DFT results

Task: estimate the optB86b-vdW on r²SCAN geometries result for the Ge$_\text{i}$ defect in Ti$_{3}$SiC$_{2}$ (#194) (remark: not checked against measurements; it pushes an atom of Si off its site).
Answer: Ge defect formation energy (reference: elemental bulk Ge) 1.10 eV

Q: What does HSE06 give for a nearest-neighbor Sn$_\text{C}$–V$_\text{C}$ pair in diamond (C) (charge +1, spin 1/2, about C2h symmetry, nucleus: Sn with 6 C at 2.09 to 2.10 Å, part of the defect, 2.09 Å from the atom with the most spin) (remark: the isotropic part lacks core polarization)?
A: The A(¹¹⁹Sn) principal value (smallest in magnitude) is 1104 MHz, the intermediate-magnitude principal component of the tin-119 hyperfine interaction is 1156 MHz and the A(¹¹⁹Sn) principal value (largest in magnitude) is 1164 MHz.

Task: estimate the r²SCAN+rVV10 result for the band of the antisymmetric N-C stretch of CH3 bonded to N (3 modes per cell) at the reacting site after the step Si-H* + Hf(NMe2)4 → Si-Hf(NMe2)3* + HNMe2 on Si0.5Ge0.5(100)-(2×1), with one H on each dimer atom (1.2 nm² cell) (remark: one random arrangement of the alloy; the product may have lower forms).
Answer: mean length of the bonds involved in the stretch 1.447 Å and Cartesian force constant of the bonded pair projected onto the bond axis 20.6 eV/Å²

Q: What does HSE06-D3(BJ)//r²SCAN+rVV10 give for the reaction Zr(OH)2* + F* + H2O(g) → Zr(OH)3* + HF(g) at a top Zr atom (originally bonded to 6 F) on ZrF$_{4}$(100) in the β phase (1.54 nm² cell) (remark: not checked against measurements)?
A: The ΔE$_{rxn}$ for the ligand-uptake step is 0.38 eV.

Q: What does PBEsol on rescaled r²SCAN geometries give for a free-standing 4.88 nm thick (100) film of PtAl (P213) (40 atomic layers, both faces Al/Pt-terminated and cut 0.92 Å above the next Al/Pt layer, 300 K, current along the less conductive in-plane <100> axis) (remark: not checked against measurements)?
A: The conductance per unit width in the ballistic limit is 10.3 G₀/nm, the area-normalized ballistic conductance is 0.163 ×10¹⁵ S/m², the ballistic conductance per unit area relative to bulk is 0.782 and the bulk-normalized conductivity (CRTA, same τ as bulk) is 0.745.

Q: What does r2SCAN give for an O atom (bonded to 2 In and 2 Zn; 3.07 Å from the defect) at an O vacancy holding two H (charge 0; as two H on metals; the missing O was bonded to 4 Zn; nearest metals Zn at 1.9 Å, Zn at 1.9 Å, Zn at 1.9 Å, Zn at 2.2 Å and Ga at 3.5 Å) in amorphous 5:1:6 indium-gallium-zinc oxide (remark: such values missed their lab check; a learned potential made the glass)?
A: The ¹⁷O QCC (C_Q) is -1.52 MHz and the asymmetry η$_{Q}$ of the quadrupole coupling tensor is 0.64.

Task: estimate the r2SCAN result for the Mn$_\text{B}$ defect in cubic BAs (#216) (net spin 4 μB at charge 0 and 5 μB at charge -1) (remark: such values missed their lab check).
Answer: emission linewidth at 0 K for electron capture by the 0 charge state 0.10 eV and PL FWHM (0 K, hole capture, initial charge -1) 0.07 eV

Task: estimate the rev-vdW-DF2 result for diffusion of subsurface F toward the Si-terminated IrSi(011) surface (axes b < a < c, 1.3 F atoms/nm², from its most stable site 2.15 to 4.3 Å deep to that up to 2.15 Å deep) (remark: not checked against measurements; a whole plane shifted sideways, so it may depend on the slab's size).
Answer: overall activation barrier E$_{a}$ (not ZPE-corrected) 0.43 eV, ZPE correction to E$_{a}$ -0.02 eV and frequency factor at 300 °C 5.7e+12 s⁻¹

Task: estimate the HSE06 on r²SCAN geometries result for an In atom (neighbours O at 2.05, 2.08, 2.13, 2.15 and 2.20 Å; nearest metal Zn at 2.98 Å; 3.14 Å from the defect) at an O vacancy holding one H (charge 0; as H on metal; the missing O was bonded to 1 In, 1 Ga and 2 Zn; nearest metals Zn at 2.0 Å, Zn at 2.0 Å, Ga at 2.5 Å, In at 2.6 Å and Ga at 3.3 Å) in am-InGaZnO$_{4}$ (remark: not checked against measurements; a learned potential made the glass; this method's Ga and In couplings were 30 to 70% too small in two measured radicals; the isotropic part lacks core polarization; this form is never the stable one in HSE06).
Answer: isotropic hyperfine interaction with the indium-115 nucleus 40.3 MHz, principal value of A(¹¹⁵In) with the smallest magnitude 36.8 MHz, intermediate-magnitude principal value of the ¹¹⁵In hyperfine tensor 37.1 MHz and ¹¹⁵In A-tensor principal value (largest by absolute value) 47.0 MHz

Task: estimate the HSE06 on r²SCAN geometries result for an O atom (neighbours Ga at 1.84 Å (which has 4 O), Ga at 1.89 Å (4 O), Ga at 1.95 Å (5 O); 2.39 Å from the defect) at an O vacancy holding one H (charge +1; as H on metal; the missing O was bonded to 4 Ga; nearest metals Ga at 1.9 Å, Ga at 2.2 Å, Ga at 2.3 Å, Ga at 2.5 Å and Ga at 3.3 Å) in amorphous oxide of In and Ga in the atomic ratio 1:5 (remark: such values missed their lab check; a learned potential made the glass).
Answer: ¹⁷O QCC (C_Q) 6.73 MHz and asymmetry η$_{Q}$ of the quadrupole coupling tensor 0.42

Task: estimate the PBEsol ΔSCF on r²SCAN+rVV10 geometries result for an N atom (in H6NSi3; bonded to 3 Si) of reacted trisilylamine (split into H6NSi3 (on N and Si) and 3 × H (on Si)) on clean β-Si$_{3}$N$_{4}$(0001) surface (coverage 0.67 per nm²) (remark: its lab check passed, but had no case like this; the surface is metastable, as it has a lower form; other products may be lower).
Answer: BE(N 1s) relative to E$_{vac}$ of the surface prior to adsorption (single-line experimental calibration) 404.17 eV and nitrogen 1s core-electron binding energy shift (ΔCEBE) from the same level in the substrate 1.36 eV

Q: What does r²SCAN-D4//ωB97X-D3(BJ) give for the gas-phase dissociative ionization e⁻ + Co(MeCp)(C4H6) → Co(MeCp) + 1,3-C4H6⁺ + 2 e⁻ (ligand: butadiene) (remark: not checked against measurements)?
A: The reaction threshold energy from thermochemistry at 0 K is 11.87 eV.

Q: What does r²SCAN+rVV10 give for the ligand transfer F* + AlH(CH3)2 → H* + AlF(CH3)2, which hands H to a top La atom (originally bonded to 9 F) on LaF$_{3}$(0001) facet (1.33 nm² cell) (remark: other bonds change too)?
A: The zero-point energy correction to the reaction energy, from separated reactants to separated products is 0.01 eV.

Q: What does HSE06 give for a nearest-neighbor Mg$_\text{In}$–N$_\text{O}$ pair in bixbyite In$_{2}$O$_{3}$ (#206) (charge +1, spin 1/2, on the In site with 6 O at a mean 2.19 Å, about C1 symmetry, nucleus: O with 4 In at 2.14 to 2.24 Å, 2.72 Å from the atom with the most spin)?
A: The ¹⁷O HFC principal value A$_{ii}$ (lowest in magnitude) is -9.12 MHz, the ¹⁷O HFC principal value A$_{ii}$ (second largest in magnitude) is -9.67 MHz, the largest-magnitude principal value of the ¹⁷O hyperfine tensor is -28.1 MHz and the core-polarization contribution to the ¹⁷O isotropic hyperfine coupling constant is 4.77 MHz.

Task: estimate the HSE06 on r²SCAN geometries result for a Zn atom (bonded to 4 O; to 5 O without the defect; 2.47 Å from the defect) at an O vacancy holding one H (charge -1; as H on metal; the missing O was bonded to 2 In and 2 Zn; nearest metals Zn at 1.7 Å, Zn at 1.9 Å, In at 2.4 Å, Zn at 2.5 Å and Ga at 3.2 Å) in amorphous 3:1:1 indium-gallium-zinc oxide (remark: such values missed their lab check; a learned potential made the glass; it may ionize in a larger cell; metals trap two of the electrons, and in HSE06 such forms are almost never as stable as charge +1; includes a lasting rearrangement of the glass).
Answer: ⁶⁷Zn NMR quadrupolar coupling parameter C_Q 9.1 MHz

Q: What does HSE06-D3(BJ)//r²SCAN+rVV10 give for the ligand transfer F* + SiCl3(CH3) → Cl* + SiFCl2(CH3), which hands Cl to a top Hf atom (originally bonded to 6 F) on HfF$_{4}$(100) facet (1.52 nm² cell) (remark: not checked against measurements)?
A: The most strongly bound state energy found, relative to the isolated reactants is -1.16 eV and the reaction energy from the deepest bound state found to the separated products is 0.89 eV.

Q: What does LAK on r²SCAN geometries give for a Zn atom (neighbours O at 1.85, 1.92 and 1.96 Å; nearest metal Zn at 2.73 Å; 2.33 Å from the defect) at an O vacancy holding one H (charge 0; as H on metal; the missing O was bonded to 1 In and 3 Zn; nearest metals Zn at 1.8 Å, Zn at 2.3 Å, Zn at 2.3 Å, In at 3.1 Å and Zn at 3.6 Å) in amorphous In-Ga-Zn oxide (In:Ga:Zn = 2:1:2) (remark: a learned potential made the glass; this form is never the stable one in HSE06)?
A: The s-orbital spin population in the atom's PAW sphere is 0.007 electrons, the on-site p spin magnetisation within the PAW radius is 0.016 electrons and the d spin density integrated over the atom's PAW sphere is 0.015 electrons.

Q: What does HSE06 on r²SCAN geometries give for Zn-substituted 3C-SiC (F-43m) at a doping level of 3.0×10²¹ atoms/cm³ (6.25% of C lattice positions) (periodic array of neutral dopants, at the undoped r2SCAN lattice, no spin-orbit coupling) (remark: not checked against measurements)?
A: The calculated host bandgap before doping is 2.223 eV.

Q: What does rev-vdW-DF2 give for W_Si defect 2.8 Å beneath the Si/Ti-terminated (131) surface of C54 TiSi$_{2}$ (axes a < b < c) (remark: this method missed its lab check on pure metals)?
A: The energy to replace one silicon atom with tungsten using the elemental solids as reservoirs is 1.57 eV and the E$_{segr}$ from a like site at 4.6 Å depth to this site (negative if exothermic) is -0.42 eV.

Q: What does DD-r²SCAN give for the Si$_\text{Y}$ defect in cubic Y$_{2}$O$_{3}$ (#206) (on the Y site with 6 O neighbours at a mean 2.28 Å, net spin 0 μB at charge +1 and 1 μB at charge 0) (remark: one charge is never the lowest (negative U); the carrier changes its orbital on the way; from an extrapolated curve; such barriers missed their lab check, and real ones can be far lower)?
A: The classical electron capture barrier at charge +1 from the configuration coordinate diagram is 0.00 eV.

Q: What does r2SCAN give for Sc solute at the Σ11 (332)/[1-10] symmetrical tilt grain boundary of bcc Mo (one solute atom per 0.93 nm²) (remark: not checked against measurements)?
A: The solute energy at the fracture surface, left in place after cleavage, relative to substitutional solution in bulk Mo (negative = segregates) is -0.92 eV.

Q: What does r2SCAN give for O substituting for N at the Σ7 (21-30) twin boundary in WC-type TaN (one solute atom per 0.90 nm²) (remark: not checked against measurements; the cut leaves faces that lie above the crystal's plain ones)?
A: The ΔW$_{sep}$ per solute atom (Rice-Wang), solute at the most stable site of either fracture surface, negative for embrittlement is -0.71 eV, the change in work of separation per unit area (solute at its most stable site on either fracture surface) is -0.13 J m⁻² and the solute segregation energy to the free surface of TaN, substitutional bulk reference, most favourable site on either fracture surface (negative favours segregation) is -2.07 eV.

Task: estimate the r²SCAN on r²SCAN+rVV10 geometries result for a C atom (in C4H9S; bonded to 2 H, C and S) of reacted BuSH (split into C4H9S (on Zr) and H (on O)) on bare m-ZrO$_{2}$(-111) surface (coverage 0.75 per nm²) (remark: other products may be lower).
Answer: Bader atomic charge q(C) in the electronic ground state -0.04 e, net Bader charge of the core-ionized carbon atom, core-hole charge included -1.07 e and adsorbate's uptake of Bader electrons in response to core ionisation (overstates the charge transfer) 0.22

Task: estimate the PBEsol ΔSCF on r²SCAN+rVV10 geometries result for an In atom (in C2H6In; bonded to 2 C, and to 2 N of the surface) of the adsorbed product of the step N-H* + InMe3 → N-InMe2* + CH4 on Si(100)-2×1 surface saturated with H–Si–Si–NH$_{2}$ dimers, all oriented the same way within a row (coverage 0.85 per nm²) (remark: its lab check passed, but had no case like this; its calibration, in a metal, may not carry over; the product may have lower forms).
Answer: BE(In 3d5/2) relative to E$_{vac}$ of the surface prior to adsorption (single-line experimental calibration) 448.38 eV